According to transition-state theory on rev-vdW-DF2//r2SCAN+rVV10, the reaction MoCl5 → MoCl4* + Cl* on bare a-Al2O3 (10 Pa gas pressure, 1.11 nm² cell) (remark: this method missed its lab check on sticking probabilities; an upper limit; no saddle was found; one patch of a glass that a learned potential made) has a log10 of the reaction probability per collision (250 °C) of 0.0.
At the transition-state theory on rev-vdW-DF2//r2SCAN+rVV10 level, the reaction OH* + AcOH → OAc* + H2O (AcOH = acetic acid) on amorphous RuO2 film on Ru(0001) bearing 3.8 OH/nm² (model of the native oxide on Ru) (10 Pa gas pressure, 1.57 nm² cell) (remark: this method missed its lab check on sticking probabilities; an upper limit; its electronic state is in doubt; no saddle was found; one patch of a glass that a learned potential made; the path is probably at a poor site) shows a log10 of the reaction probability per collision (250 °C) of 0.0.
According to transition-state theory on HSE06-D3(BJ)//r2SCAN+rVV10, the reaction HfCp2Me2 → HfC12H16* (in which its Hf-C bond parts; HfCp2Me2 = bis(cyclopentadienyl)dimethylhafnium) on amorphous MoO3 with 4.1 OH per nm² (a model of molybdenum's native oxide) (1.46 nm² cell, gas at 10 Pa) (remark: r2SCAN+rVV10 missed its lab check on sticking probabilities; a spin crossing wasn't calculated; an upper limit; no saddle was found; one patch of a glass that a learned potential made) has a log10 of the reaction probability per collision (250 °C) of 0.0.
At the transition-state theory with Eckart tunneling on ωB97M-V//ωB97X-D3(BJ) level, the gas-phase ligand exchange Pt(acac)2 + AlH3 → PtH(acac) + AlH2(acac) (acac: acetylacetonate) (remark: not checked against measurements; a far lower saddle may exist; overstated, as the saddle lies below the reactants) shows a log10 of the reaction probability per collision (100 °C, high-pressure limit) of -1.1, a log10 of the reaction probability per collision (200 °C, high-pressure limit) of -1.7, a log10 of the reaction probability per collision (300 °C, high-pressure limit) of -2.1 and a log10 of the reaction probability per collision (400 °C, high-pressure limit) of -2.4.
At the transition-state theory on optB88-vdW//r2SCAN+rVV10 level, the reaction Mo(NMe2)4 → C8H23MoN4* + H* (by C-H scission; Mo(NMe2)4 = tetrakis(dimethylamido)molybdenum) at a full inhibitor layer of butanethiol (bound by BuSH → C4H9S* + ½ H2; 5.9 per nm²), less one molecule per cell, on clean Mo(110) (10 Pa gas pressure, 1.54 nm² cell) (remark: not checked against measurements; a higher saddle may lie on the way; an unconfirmed saddle; with estimated vibrations) shows a log10 of the reaction probability per collision (250 °C) of -36.0.
At the transition-state theory with Eckart tunneling on ωB97M-V//ωB97X-D3(BJ) level, the gas-phase reaction MoH2Cp2 + Si(OH)(NH2)3 → MoH2(OSi(NH2)3)Cp + CpH (second reactant: a molecular model of a silanol on nitride; surface modeled: silicon nitride) (remark: not checked against measurements) shows a log10 of the reaction probability per collision (100 °C, high-pressure limit) of -29.9, a log10 of the reaction probability per collision (200 °C, high-pressure limit) of -25.2, a log10 of the reaction probability per collision (300 °C, high-pressure limit) of -22.1 and a log10 of the reaction probability per collision (400 °C, high-pressure limit) of -19.8.
At the transition-state theory on optB88-vdW//r2SCAN+rVV10 level, the reaction [C4H10O3P]* + MoCl5 → Cl* + [C4H10O3P]MoCl4* at a full inhibitor layer of butylphosphonic acid (bound by BuPO3H2 → PC4H10O3* + ½ H2; 5.7 per nm²), less one molecule per cell, on clean Ru(0001) (10 Pa gas pressure, 1.57 nm² cell) (remark: not checked against measurements; each molecule is taken to wait as the bound ion; from a constrained structure, not a true saddle; includes a rearrangement of the surface; the reference layer relaxed to a lower form; the top may be a constrained point on the way into the layer; with estimated vibrations) shows a log10 of the reaction probability per collision (400 °C) of -0.3.
According to transition-state theory on optB88-vdW//r2SCAN+rVV10, the reaction MoO2Cl2 → MoO2Cl* + Cl* on clean Co(0001) (10 Pa gas pressure, 0.84 nm² cell) (remark: r2SCAN+rVV10 missed its lab check on sticking probabilities; an upper limit; no saddle was found) has a log10 of the reaction probability per collision (250 °C) of 0.0.
At the transition-state theory with Eckart tunneling on ωB97M-V//ωB97X-D3(BJ) level, the gas-phase abstraction Ru(Me-amd)2(CO)2 + H → Ru(CH3NC(CH3)NCH2)(Me-amd)(CO)2 + H2 (Me-amd: N,N'-dimethylacetamidinate) (remark: not checked against measurements) shows a log10 of the reaction probability per collision (100 °C, high-pressure limit) of -4.1, a log10 of the reaction probability per collision (200 °C, high-pressure limit) of -3.8, a log10 of the reaction probability per collision (300 °C, high-pressure limit) of -3.6 and a log10 of the reaction probability per collision (400 °C, high-pressure limit) of -3.4.
At the transition-state theory on r2SCAN+rVV10 level, the reaction [C2H6N]* + Ru(EtCp)(dmpd) → dmpd* + [C2H6N]Ru(EtCp) (Ru(EtCp)(dmpd) = (2,4-dimethylpentadienyl)(ethylcyclopentadienyl)ruthenium) at a full inhibitor layer of bis(dimethylamino)dimethylsilane (bound by SiMe2(NMe2)2 → SiC4H12N* + C2H6N*; 1.1 per nm²) on clean TiN(100) surface (10 Pa gas pressure, 1.78 nm² cell) (remark: not checked against measurements; a higher saddle may lie on the way; a structure isn't fully relaxed; an upper limit; from a constrained structure, not a true saddle; the true top may be higher; with estimated vibrations) shows a log10 of the reaction probability per collision (250 °C) of -34.7.
According to transition-state theory with Eckart tunneling on ωB97M-V//ωB97X-D3(BJ), the gas-phase reaction TiI4 + N2H4 → Ti(NH2NH)I3 + HI (remark: this method missed its lab check on rates; overstated, as the saddle lies below the reactants) has a log10 of the reaction probability per collision (100 °C, high-pressure limit) of -2.5, a log10 of the reaction probability per collision (200 °C, high-pressure limit) of -3.1, a log10 of the reaction probability per collision (300 °C, high-pressure limit) of -3.4 and a log10 of the reaction probability per collision (400 °C, high-pressure limit) of -3.7.
According to transition-state theory with Eckart tunneling on ωB97M-V//ωB97X-D3(BJ), the gas-phase reaction NbF5 + HCOOH → Nb(HCOO)F4 + HF (remark: this method missed its lab check on rates; overstated, as the saddle lies below the reactants) has a log10 of the reaction probability per collision (100 °C, high-pressure limit) of -5.4, a log10 of the reaction probability per collision (200 °C, high-pressure limit) of -5.4, a log10 of the reaction probability per collision (300 °C, high-pressure limit) of -5.3 and a log10 of the reaction probability per collision (400 °C, high-pressure limit) of -5.2.
According to transition-state theory with Eckart tunneling on ωB97M-V//ωB97X-D3(BJ), the gas-phase reaction Ru(C2H5)Cp(CO)2 + cyclo[OSiH2OSiH2OSiH2] → Ru(OSiH2OSiH2OSiH2CH2CH3)Cp(CO)2 (second reactant: a molecular model of a siloxane ring of three Si; surface modeled: silica) (remark: not checked against measurements; part of the path wasn't followed, so the barrier may be higher) has a log10 of the reaction probability per collision (100 °C, high-pressure limit) of -39.6, a log10 of the reaction probability per collision (200 °C, high-pressure limit) of -32.6, a log10 of the reaction probability per collision (300 °C, high-pressure limit) of -27.9 and a log10 of the reaction probability per collision (400 °C, high-pressure limit) of -24.7.
At the transition-state theory with Eckart tunneling on ωB97M-V//ωB97X-D3(BJ) (ωB97X-V for some structures) level, the addition reaction WOF4 + CH3OH → W(CH3O)(OH)F4 in the gas phase (remark: not checked against measurements; may be far slower at low pressure) shows a log10 of the reaction probability per collision (100 °C, high-pressure limit) of -11.2, a log10 of the reaction probability per collision (200 °C, high-pressure limit) of -10.0, a log10 of the reaction probability per collision (300 °C, high-pressure limit) of -9.2 and a log10 of the reaction probability per collision (400 °C, high-pressure limit) of -8.6.
According to transition-state theory with Eckart tunneling on ωB97M-V//ωB97X-D3(BJ), the O-transfer channel of the gas-phase RhCl3 + N2O reaction leading to RhOCl3 + N2 (remark: this method missed its lab check on rates; a ground state's spin is unsure) has a log10 of the reaction probability per collision (100 °C, high-pressure limit) of -18.3, a log10 of the reaction probability per collision (200 °C, high-pressure limit) of -15.1, a log10 of the reaction probability per collision (300 °C, high-pressure limit) of -13.1 and a log10 of the reaction probability per collision (400 °C, high-pressure limit) of -11.6.
At the transition-state theory on optB88-vdW//r2SCAN+rVV10 level, the reaction O-H* + HfCl4 → O-HfCl3* + HCl at a full inhibitor layer of (dimethylamino)trimethylsilane (bound by SiMe3(NMe2) + H* → SiC3H9* + C2H7N; 2.5 per nm²), less one molecule per cell, on a-Si2N2O with NH2, OH and NH surface densities of 1.7, 3.4 and 3.4 nm⁻² (10 Pa gas pressure, 1.18 nm² cell) (remark: not checked against measurements; its edge-sharing tetrahedra may be unusually reactive; no saddle was found; one patch of a glass that a learned potential made; the products lie above the transition state; the slab has a lower form; with estimated vibrations) shows a log10 of the reaction probability per collision (250 °C) of -0.7.